Relaxed structures from a DFT study of the aqueous equilibrium [Cr(C6H5O2)(H2O)4]²⁺ ⇌ [Cr(C6H4O2)(H2O)4]⁺ + H⁺; ligand, in any protonation state: catecholate

They can include metastable forms and fragments. Learned potentials proposed many of the starting structures.

A dissolved species (6 C, 1 Cr, 15 H and 7 O atoms, charge +2, quartet), relaxed in B3LYP-D4 in a continuum of water:
29
pbc="F F F"
Cr -0.47 0.861 1.293
O -0.678 -2.368 -0.313
C 0.23 -1.781 -1.166
C 0.411 -2.219 -2.478
C 1.345 -1.584 -3.305
C 2.095 -0.51 -2.816
C 1.913 -0.073 -1.5
C 0.986 -0.701 -0.653
O 0.828 -0.308 0.626
H -0.186 -3.058 -2.844
H 1.48 -1.933 -4.331
H 2.824 -0.01 -3.457
H 2.491 0.763 -1.1
O -1.794 2.192 2.162
O -0.898 1.716 -0.488
O -1.976 -0.419 0.952
O 0.951 2.294 1.521
O -0.122 0.134 3.153
H -1.155 -3.087 -0.759
H -2.235 1.934 2.989
H -2.488 2.552 1.583
H -0.144 2.108 -0.964
H -1.369 1.16 -1.135
H -1.647 -1.264 0.54
H -2.529 -0.658 1.715
H 1.868 1.977 1.59
H 0.82 2.938 2.239
H 0.323 -0.731 3.18
H -0.875 0.075 3.766

A dissolved species (6 C, 1 Cr, 13 H and 6 O atoms, charge +2, quartet), relaxed in B3LYP-D4 in a continuum of water:
26
pbc="F F F"
Cr 0.642 0.494 -1.262
O -0.761 0.982 0.107
C -0.856 0.018 1.118
C -1.687 0.12 2.221
C -1.7 -0.944 3.134
C -0.895 -2.068 2.913
C -0.061 -2.152 1.792
C -0.031 -1.093 0.876
O 0.749 -1.071 -0.222
H -2.307 1.009 2.362
H -2.343 -0.891 4.015
H -0.913 -2.896 3.627
H 0.574 -3.024 1.619
O 0.414 2.273 -2.249
O 2.035 -0.072 -2.593
O -0.745 -0.344 -2.462
O 2.112 1.359 -0.193
H -0.984 1.889 0.382
H -0.47 2.679 -2.258
H 0.748 2.319 -3.162
H 2.931 -0.228 -2.245
H 1.817 -0.835 -3.157
H -1.427 0.244 -2.833
H -1.21 -1.121 -2.104
H 2.107 2.331 -0.137
H 2.26 1.024 0.71

A dissolved species (6 C, 1 Cr, 15 H and 7 O atoms, charge +2, quartet), relaxed in B3LYP-D4 in a continuum of water:
29
pbc="F F F"
Cr -0.453 1.135 1.123
O 0.893 -2.204 0.776
C 0.965 -1.822 -0.543
C 0.987 -2.747 -1.586
C 1.06 -2.305 -2.912
C 1.107 -0.936 -3.192
C 1.085 -0.009 -2.145
C 1.022 -0.433 -0.808
O 1.031 0.453 0.208
H 0.945 -3.814 -1.35
H 1.076 -3.037 -3.723
H 1.162 -0.586 -4.225
H 1.123 1.065 -2.342
O -2.006 1.913 2.239
O -0.423 2.921 0.138
O -1.777 0.501 -0.262
O 0.825 1.951 2.466
O -0.615 -0.546 2.206
H 0.825 -3.17 0.856
H -2.623 1.297 2.671
H -2.551 2.599 1.817
H -0.579 2.877 -0.822
H 0.387 3.448 0.255
H -2.585 0.062 0.057
H -1.433 -0.045 -0.993
H 1.688 1.511 2.554
H 0.485 2.084 3.368
H -0.108 -1.291 1.78
H -1.512 -0.872 2.391

A dissolved species (6 C, 1 Cr, 15 H and 7 O atoms, charge +2, quartet), relaxed in B3LYP-D4 in a continuum of water:
29
pbc="F F F"
Cr 1.657 0.079 -0.003
O -1.32 1.874 0.991
C -1.919 0.687 0.64
C -3.264 0.608 0.28
C -3.826 -0.625 -0.068
C -3.038 -1.78 -0.058
C -1.689 -1.701 0.302
C -1.109 -0.474 0.664
O 0.182 -0.397 1.044
H -3.866 1.522 0.275
H -4.88 -0.676 -0.349
H -3.47 -2.745 -0.331
H -1.057 -2.592 0.319
O 1.167 2.023 0.078
O 2.343 -1.836 -0.164
O 3.35 0.642 -1.041
O 0.699 -0.208 -1.754
O 2.741 0.222 1.705
H -1.946 2.614 0.919
H 1.259 2.533 -0.745
H 0.229 2.14 0.396
H 1.758 -2.456 -0.634
H 2.574 -2.268 0.677
H 3.748 -0.016 -1.636
H 3.338 1.484 -1.527
H 0.905 0.412 -2.476
H -0.271 -0.304 -1.735
H 3.474 0.863 1.709
H 2.23 0.378 2.519

A dissolved species with 12 outer waters (6 C, 1 Cr, 39 H and 19 O atoms, charge +2, quartet), relaxed in B3LYP-D4 in a continuum of water:
65
pbc="F F F"
Cr 0.944 -0.772 -0.353
O -1.904 1.021 0.974
C -2.611 -0.034 0.456
C -3.961 0.065 0.118
C -4.629 -1.035 -0.433
C -3.941 -2.233 -0.65
C -2.587 -2.331 -0.31
C -1.902 -1.241 0.248
O -0.609 -1.345 0.618
H -4.484 1.01 0.287
H -5.686 -0.949 -0.694
H -4.456 -3.095 -1.079
H -2.036 -3.263 -0.461
O 0.192 1.105 -0.646
O 1.808 -2.559 -0.098
O 2.565 -0.273 -1.457
O 0.144 -1.39 -2.125
O 1.784 -0.138 1.346
H -2.481 1.778 1.309
H -0.119 1.222 -1.588
H -0.586 1.262 -0.047
H 1.314 -3.308 -0.538
H 1.946 -2.835 0.858
H 3.464 -0.282 -1.019
H 2.534 0.517 -2.057
H -0.032 -0.608 -2.726
H -0.692 -1.881 -2.057
H 2.484 0.572 1.284
H 1.125 0.178 2.026
O 3.631 1.786 1.159
H 3.855 2.268 1.969
H 3.167 2.428 0.563
O -1.545 2.703 4.331
H -0.957 1.984 4.002
H -0.953 3.445 4.529
O 2.101 3.148 -0.626
H 1.336 2.536 -0.527
H 1.756 4.038 -0.459
O -3.185 2.962 2.149
H -3.093 3.835 1.737
H -2.61 2.987 2.958
O -0.152 0.976 -3.26
H 0.719 1.376 -3.473
H -0.822 1.322 -3.9
O 4.937 -0.149 -0.271
H 4.655 0.563 0.348
H 5.126 -0.917 0.291
O 2.429 1.908 -3.053
H 2.427 2.571 -2.323
H 3.187 2.12 -3.619
O -0.269 -2.163 3.139
H -0.452 -1.934 2.187
H -0.996 -2.738 3.42
O 2.094 -3.331 2.419
H 1.271 -2.95 2.816
H 2.827 -2.88 2.866
O 0.485 -4.549 -1.3
H 0.084 -4.203 -2.113
H -0.27 -4.834 -0.76
O -0.137 0.64 3.068
H -0.285 -0.266 3.412
H -0.788 0.721 2.333
O -2.006 1.916 -5.018
H -2.366 1.222 -5.593
H -2.786 2.301 -4.586

A dissolved species with 12 outer waters (6 C, 1 Cr, 37 H and 18 O atoms, charge +2, quartet), relaxed in B3LYP-D4 in a continuum of water:
62
pbc="F F F"
Cr 0.53 -0.457 -0.216
O -0.427 0.471 1.284
C -0.76 -0.372 2.322
C -1.428 0.029 3.472
C -1.724 -0.936 4.447
C -1.355 -2.27 4.251
C -0.684 -2.663 3.085
C -0.379 -1.709 2.11
O 0.278 -2 0.96
H -1.71 1.075 3.601
H -2.247 -0.637 5.358
H -1.59 -3.018 5.012
H -0.388 -3.703 2.924
O 0.681 1.249 -1.266
O 1.459 -1.474 -1.635
O -1.265 -0.821 -1.092
O 2.322 -0.04 0.585
H -0.382 1.489 1.501
H -0.05 1.92 -1.159
H 0.845 1.15 -2.246
H 2.323 -1.931 -1.403
H 0.913 -2.117 -2.182
H -1.279 -0.682 -2.089
H -1.544 -1.762 -0.949
H 2.379 0.816 1.113
H 2.688 -0.773 1.134
O 1.008 0.987 -3.898
H 1.819 0.538 -4.185
H 0.986 1.856 -4.378
O 3.683 -2.745 -0.99
H 3.576 -2.753 -0.01
H 4.48 -2.218 -1.156
O 2.42 2.216 1.923
H 1.526 2.62 1.827
H 3.036 2.852 1.528
O -0.062 -3.096 -3.072
H -0.623 -3.415 -2.333
H -0.582 -2.372 -3.48
O -0.228 2.941 1.646
H -0.786 3.319 2.375
H -0.62 3.232 0.789
O -1.38 -3.482 -0.625
H -2.065 -4.004 -0.181
H -0.727 -3.224 0.067
O -3.185 1.119 -0.411
H -3.407 1.088 0.532
H -2.565 0.369 -0.549
O 2.872 -2.51 1.608
H 1.897 -2.581 1.478
H 3.07 -2.879 2.481
O -1.293 3.002 -0.845
H -1.533 3.663 -1.511
H -2.082 2.41 -0.724
O -1.19 -0.596 -3.71
H -0.431 0.009 -3.907
H -1.955 -0.249 -4.193
O 0.836 3.402 -5.111
H 0.749 3.355 -6.077
H 1.616 3.961 -4.965
O -1.691 3.899 3.707
H -2.61 3.586 3.694
H -1.764 4.866 3.737
